With PET-OMat-S (machine-learned potential), we obtain for MgScZn [P4/nmm, #129] (remark: without LO-TO splitting) a highest-frequency Γ mode without LO–TO splitting of 237 cm-1.

With r²SCAN+D3(BJ), we obtain for Y2ScIrAl3Sn2 [Amm2] a formation enthalpy of -0.87 eV/atom.

With r²SCANh, we obtain for Nb3TeI7 [P3m1, #156] (-1.6% uniaxial strain along [11-20]) a calculated band gap of 1.15 eV.

With PET-OMat-S+D3(BJ) (machine-learned potential), we obtain for Mo2VReS8 [Imm2, #44] (+1.2% biaxial strain in the (010) plane) a strain energy of 3.935 meV/atom and an average of the two in-plane principal stresses (tension taken as positive) of 2.953 GPa.